{"compound": "intermetallic NaAuPb2", "space_group": "Cmcm, no. 63", "method": "r²SCAN", "magnetic moment per atom [μB per atom]": 0.00}
{"compound": "AgC6F5", "space_group": "Cmcm, no. 63", "system": "B_C", "method": "the study of a defect (r2SCAN+rVV10, against HSE06's band edges)", "defect formation energy (DFE) with EF at the center of the band gap, under defect-favoring growth conditions [eV]": 3.83}
{"compound": "In15LaTe8Se16", "space_group": "P1, no. 1", "system": "non-spin-polarized", "method": "HSEsol", "volume [Å^3/atom]": 34.5}
{"compound": "SrPbS2 (strontium lead sulfide)", "space_group": "R-3m, no. 166", "system": "(10-14) face", "method": "r²SCAN", "surface energy σ [J/m2]": 0.34}